First-principles data

formula & space group & case & functional & remark & result \\
\hline
the gas-phase dissociative electron attachment e⁻ + CH3CF2 → CH2=CF2 + H⁻ & - & parent molecule: 1,1-difluoroethyl radical & CCSD(T)//ωB97X-D3(BJ) & not checked against measurements & thermochemical threshold energy at 0 K 0.94 eV \\
reaction N2H4* + Cl* → NH2NH* + HCl* on the Rh(211) surface & - & - & RPBE//rev-vdW-DF2 & freeing the products takes more than this barrier; a reactant or product has no intact minimum & activation barrier from the separately adsorbed reactants 1.44 eV \\
La-doped t-Hf0.5Zr0.5O2 (P42/nmc) with 6.25% cation substitution, 1.56% charge-compensating and 1.56% uncompensated O vacancies per O site & - & zero external stress, random alloy modelled by one Hf15Zr15La2O62 SQS & r2SCAN+rVV10 & the tetragonal cell is distorted, and is tetragonal only on average & effective coordination number of O 3.3; mean bond length of O 2.151 Å \\
gaseous Co(SiCl3)(CO)4 & - & name: tetracarbonyl(trichlorosilyl)cobalt & PBE0-D3(BJ)//ωB97X-D3(BJ) & not checked against measurements; the double hybrid and the other functionals disagree & vertical ionization energy 8.96 eV; adiabatic ionization energy 8.17 eV; vertical electron affinity 0.81 eV; adiabatic electron affinity 1.64 eV; anion vertical detachment energy 2.74 eV \\
NH3 on Ru(0001) with 9.8 preadsorbed NH per nm² & - & lateral cell area: 1.02 nm² & RPBE//rev-vdW-DF2 & the same calculation in rev-vdW-DF2 missed its lab check on clean surfaces; the layer rearranges into a higher form than its reference, and a lower one may exist & adsorption energy (negative if bound) 0.27 eV; change in adsorption energy from the clean surface (positive if weaker) 0.92 eV \\
(3-aminopropyl)triethoxysilane adsorbed on amorphous SiO2 with 4.1 OH per nm² & - & 0.69 intact molecules per nm² & r2SCAN+rVV10 & this method missed its lab check; one small patch, and a learned potential made the glass; the surface is metastable, as it has a lower form & adsorption energy (negative if bound) -1.84 eV \\
polar orthorhombic (Pca21) HfO2 with Sc on 6.25% of the cation sites and compensating vacancies on 1.56% of the O sites & - & (001) film at +1% biaxial strain, one quasi-random Hf30Sc2O63 cell, single domain, axis 1 the long one and 3 along the polarization as counted from fluorite & r2SCAN & not checked against measurements & piezoelectric constant e33 -1.47 C/m²; piezoelectric constant e31 -2.25 C/m²; piezoelectric constant e32 -1.48 C/m²; piezoelectric constant e15 -0.41 C/m²; piezoelectric constant e24 0.50 C/m² \\
PF3 on the mixed aluminum/iridium-terminated IrAl (110) surface & - & - & rev-vdW-DF2 & - & zero-point energy change on adsorption 0.06 eV; net Bader charge on the adsorbate 0.03 e; work function change on adsorption (one adsorbate per 1.02 nm²) 0.04 eV; highest harmonic wavenumber of the adsorbate 833 cm-1 \\
gas-phase dissociative ionization e⁻ + AlMe(NHtBu) → AlMe + NHtBu⁺ (rearranged) + 2 e⁻ & - & - & PBE0-D3(BJ)//ωB97X-D3(BJ) & not checked against measurements & thermochemical threshold energy at 0 K 7.69 eV \\
hydroxylated monoclinic ZrO2(-111), with 4.5 bridging OH per nm² & - & etch step HF(g) → F (on 1 Zr) + H (on 1 O) (HF splitting its H-F bond, starting over Zr and O), 1.33 nm² cell & rev-vdW-DF2//r2SCAN+rVV10 & not checked against measurements & adsorption energy before reaction (negative if bound) -0.87 eV; reaction energy (from the separated reactants to the product) -1.19 eV \\
reaction ZrH3(g) → ZrH2(g) + H(g) & - & - & ωB97M-V//ωB97X-D3(BJ) & not checked against measurements & bond dissociation energy at 0 K 3.12 eV \\
amorphous InGaZnO4 of low density (5.53 g/cm³) & - & In atom (neighbours O at 2.13, 2.14, 2.18, 2.23, 2.24 and 2.26 Å; nearest metal Ga at 3.04 Å; 4.94 Å from the defect) at an O vacancy (charge +1; the missing O was bonded to 2 In and 1 Ga; nearest metals Ga at 1.8 Å, In at 2.4 Å, In at 3.0 Å, Zn at 3.1 Å and In at 3.4 Å) & HSE06 on r2SCAN geometries & a learned potential made the glass; it may ionize in a larger cell; this form is never the stable one in HSE06 & net s spin on the atom (in its PAW sphere) 0.005 electrons; net p spin on the atom (in its PAW sphere) 0.003 electrons; net d spin on the atom (in its PAW sphere) 0.001 electrons \\
the reaction SiH4* + Cl* → SiH3* + HCl* on Si-terminated tetragonal WSi2(112) & - & - & harmonic transition-state theory on r2SCAN+rVV10//rev-vdW-DF2 & the same calculation in rev-vdW-DF2 missed its lab check on barriers & log10 of the forward rate constant in s⁻¹ (200 °C, per site at unit coverages) -4.2; log10 of the forward rate constant in s⁻¹ (300 °C, per site at unit coverages) -1.5; log10 of the forward rate constant in s⁻¹ (400 °C, per site at unit coverages) 0.5; log10 of the backward rate constant in s⁻¹ (300 °C, per site at unit coverages) 4.6 \\
Si3N4 (silicon nitride) & - & N PKA, β-Si3N4 type, primary knock-on atom on a 3-fold axis with 3 bonds to Si, simulation cell of 182 atoms at 0 K, initial velocity along [0.03 -0.27 0.24 1], at 41° to the vector to a bonded neighbour, aimed 0.9 Å off the N atom 2.7 Å ahead, one run at a recoil energy of 17.2 eV & r2SCAN & not checked against measurements & energy stored in the relaxed damage 8.59 eV \\
H-covered Si0.5Ge0.5(100) surface (2×1, 1 H on each dimer atom) & - & etch step (*Si)SiF3 + HF(g) → *SiH + SiF4(g) (HF breaking the last Si-Si back bond; once the site has reacted with 2 HF), cleaving the 2.33 Å bond of the Si initially bound to F (1.58, 1.59, 1.59 Å) and a second Si (2.33 Å), 1.22 nm² slab cell & r2SCAN+rVV10 & its k-points omit Γ, so the gap may be too wide; one random arrangement of the alloy & highest occupied level of the slab (before the step, relative to vacuum) -5.35 eV; lowest unoccupied level of the slab (before the step, relative to vacuum) -3.55 eV \\
α-aluminum oxide & R-3c & O_{i}, net spin moment: 2 μB for charge +2, 1 μB for charge +1 & HSE06 & the same atoms are lower as another defect; the spin is unsure & transition level above valence band (+2/+1) 0.12 eV; transition level below conduction band (+2/+1) 8.00 eV \\
β-Ga2O3 & C2/m & Zn on Ga's site, in its lowest form at each charge & HSE06 & not checked against measurements & relaxation volume (charge +1, Fermi level at the valence band top) 6.1 Å³; relaxation volume (charge +1, Fermi level at the conduction band bottom) 13.5 Å³ \\
3C-silicon carbide & - & Cr_{C} & DD-RSH-CAM & this method missed its lab check on levels & emission width at 300 K (electron capture at charge +2) 0.41 eV \\
polar orthorhombic hafnia & Pca2_1 & Ta_{Hf}, net spin moment: 1 μB for charge 0, 2 μB for charge -1 & DD-r2SCAN + one-dimensional multiphonon theory with HSE06 coupling & such values missed their lab check badly, and real capture can be far faster & direct multiphonon capture cross-section at 300 K (electron capture at charge 0) 9.5e-16 cm² \\
diffusion of the Sc vacancy along the Σ3 (112)[1-10] symmetric tilt grain boundary in L12 Al3Sc & - & - & PBEsol & not checked against measurements & segregation energy from the same defect in bulk Al3Sc (negative if bound) -0.38 eV \\
amorphous InGaZnO4 with one added Ru atom & - & charge state +4, averaged over cells & r2SCAN+rVV10 on r2SCAN geometries & not checked against measurements; a learned potential made the glass; a lower path may be missing & barrier to migrate 10 Å from its lowest site 4.66 eV \\
F/NiAl(110) adlayer system with atomic F on the mixed Al/Ni termination & - & lateral cell area: 0.94 nm² & RPBE//rev-vdW-DF2 & not checked against measurements; lies above a mixture of thinner and denser layers in rev-vdW-DF2 & mean formation energy per adsorbate (4.3 per nm², against F2(g)) -3.45 eV; mean formation energy per adsorbate (6.4 per nm², against F2(g)) -3.44 eV; mean formation energy per adsorbate (8.5 per nm², against F2(g)) -3.43 eV; mean formation energy per adsorbate (10.7 per nm², against F2(g)) -3.39 eV \\
O⁺ fragment ion production via e⁻ + AsOCl2 → AsCl2 + O⁺ + 2e⁻ in the gas phase & - & - & PBE0-D3(BJ)//ωB97X-D3(BJ) & not checked against measurements & thermochemical threshold energy at 0 K 17.07 eV \\
CHCHCHCHCH adsorbed on the (111) facet of NiSi2 with Si as the terminating layer & - & - & rev-vdW-DF2 & - & shortest bond from adsorbate C to surface Si 1.87 Å; longest C-C bond length within the adsorbate 1.52 Å \\
amorphous WO3 with one added Al atom & - & Fermi energy at midgap & PBEsol on r2SCAN geometries & not checked against measurements; a learned potential made the glass & most stable charge state 3 e \\
reaction WO2(g) + e⁻ → WO⁺(g) + O(g) + 2e⁻ & - & - & PBE0-D3(BJ)//ωB97X-D3(BJ) & not checked against measurements & thermochemical threshold energy at 0 K 14.49 eV \\
otherwise H-passivated (110) surface of Si & - & band of the Ge-Si stretch of SiH3 bonded to Ge (mixed with the motion of the slab's own bonds; one mode per cell) at the reacting site before the step SiH3* → SiH* + H2(g) (at two bonded surface atoms (Ge-SiH3 and Ge-H)), A_cell = 1.3 nm² & rev-vdW-DF2 & - & harmonic wavenumber 328 cm-1 \\
the reaction COOH* → CO* + OH* on Si-terminated tetragonal MoSi2(112) & - & - & rev-vdW-DF2 & - & C-O distance in the transition state (breaking bond) 1.67 Å; magnitude of the transition state's imaginary frequency (rigid slab) 239 cm-1; net Bader charge on the adsorbate in the transition state -0.88 e; zero-point correction to the forward barrier -0.06 eV \\
the gas-phase dissociation SiH2Cl2 → SiHCl2 + H & - & - & r2SCAN-D4//ωB97X-D3(BJ) & not checked against measurements & bond dissociation energy at 0 K 3.67 eV \\
Ru2Al3 & I4/mmm & Al vacancy & PBEsol + transition-state theory with r2SCAN vibrations & the same calculation in r2SCAN missed its lab check on diffusion in compounds; a lower path may exist; uses lower magnetic states in which it wasn't relaxed & log10 of the defect's own diffusion coefficient in cm²/s at 300 °C (along c) -19.0 \\
gas-phase ion-pair formation e⁻ + YCl3(NHMe2) → YCl2(NHMe2)⁺ + Cl⁻ + e⁻ & - & - & PBE0-D3(BJ)//ωB97X-D3(BJ) & not checked against measurements & thermochemical threshold energy at 0 K 7.54 eV \\
initially bare GaN(10-10), after adsorbing 6.1 F per nm² & - & removal of one surface atom as GaF3(g), 0.99 nm² cell & rev-vdW-DF2//r2SCAN+rVV10 & not checked against measurements; a rebuilt layer, which a real surface needn't reach; an upper bound & removal energy (at the easiest site found, with any ligands taken from the surface) 3.29 eV \\